{"compound": "CrSnTaO6", "space_group": "P-31c", "method": "r²SCAN+U", "principal EFG component V_zz at the Ta site [×10²¹ V/m²]": 11.6, "asymmetry parameter η of the Ta EFG tensor": 0.00, "magnitude of C_Q(Ta) [MHz]": 888, "highest nuclear quadrupole resonance frequency of tantalum [MHz]": 190, "principal EFG component V_zz at the O site [×10²¹ V/m²]": 6.85, "asymmetry parameter η of the O EFG tensor": 0.93}
{"compound": "monoclinic CsKRuO₄", "space_group": "P2₁/m, monoclinic", "method": "DFT-r2SCAN", "average spin moment m_s per Ru site including the moments it induces [μB]": 2}